α-quartz SiO2 (P3221), N on O's site next to a vacancy of O, in the lowest form on its migration path by hybrid DFT (HSE06) (remark: a rival form or path lies close; not checked against measurements) → lowest principal value of the elastic dipole (positive if it expands the crystal) (charge -1, Fermi level at the valence band top) -6.0 eV, middle principal value of the elastic dipole (positive if it expands the crystal) (charge -1, Fermi level at the valence band top) -0.2 eV, highest principal value of the elastic dipole (positive if it expands the crystal) (charge -1, Fermi level at the valence band top) 4.5 eV
bixbyite In2O3 (Ia-3), interstitial Al, in the lowest form on its migration path by DFT (r2SCAN) (remark: not checked against measurements) → lowest principal value of the elastic dipole (positive if it expands the crystal) (charge +3, Fermi level at the valence band top) 19.7 eV, middle principal value of the elastic dipole (positive if it expands the crystal) (charge +3, Fermi level at the valence band top) 21.6 eV, highest principal value of the elastic dipole (positive if it expands the crystal) (charge +3, Fermi level at the valence band top) 25.3 eV